Calculated properties

HSE06 ΔSCF on r²SCAN geometries gives a carbon substitutional on sulfur adjacent to a carbon substitutional on sulfur in 2H-tungsten(IV) sulfide [P6_3/mmc, #194] (2H polytype, at the measured lattice, charge -2, atom: S with 3 W at 2.39 to 2.42 Å, 3.2 Å from the defect) (remark: such values missed their lab check, which had only other elements) a S 2p XPS chemical shift relative to the defect-free host of -1.04 eV.

PBEsol ΔSCF on r²SCAN geometries gives hydrogen in an interstitial position in 2H-moly disulfide (2H polytype, at the measured lattice, charge +1, atom: S with 1 H at 1.37 Å and 3 Mo at 2.37 Å, 1.4 Å from the defect) (remark: such values missed their lab check, which had only other elements) a S 2p XPS chemical shift relative to the defect-free host of 1.97 eV.

PBEsol ΔSCF on r²SCAN geometries gives a sulfur substitutional on oxygen adjacent to a gallium substitutional on silicon in quartz (silicon(IV) oxide) [P3_221, #154] (charge +1, atom: S with 1 O at 1.65 Å, 1 Si at 2.25 Å and 1 Ga at 2.34 Å, part of the defect) (remark: such values missed their lab check, which had only other elements) a S 2p core-level shift with respect to S_O in the 0 charge state of 3.68 eV.